Q: What does PBEsol give for a neutral Va_Nb center (next to 2 Cu, 10 Nb and 2 Ni) in tetragonal CuNiNb6 (I4/mmm) (32-atom cell, from the pure elements)?
A: The defect formation energy is 2.6 eV.

Q: What does r2SCAN give for a neutral Va_Al center (site 3 of 4) in trigonal Al4Ga2N5P (P3m1) (36-atom cell, from the pure elements)?
A: The defect formation energy is 7.2 eV.

Q: What does SOGGA11 give for a neutral Ca_i center in monoclinic CoCa5O6 (C2/m) (36-atom cell, from the pure elements) (remark: doubtful: it includes the strain energy of another functional's geometry)?
A: The defect formation energy is 1.6 eV.

Task: estimate the PBEsol result for a neutral Cl_i center in monoclinic rubidium copper trichloride (RbCuCl3) (C2/c) (40-atom cell, from the pure elements) (remark: doubtful).
Answer: defect formation energy 0.6 eV